Computed values

| compound | system | method | remark | nuclear quadrupole coupling constant C_Q of ¹⁷O [MHz] |
|---|---|---|---|---|
| a-InGaZnO4 obtained at a quenching rate of 270 K ps⁻¹ | O atom (bonded to 2 In and 1 Ga at 1.84 to 2.20 Å), quenched sample no. 1, free of defects | r2SCAN with semicore states | such values missed their lab check; a learned potential made the glass; the sign means little, as η is near 1 | 5.86 |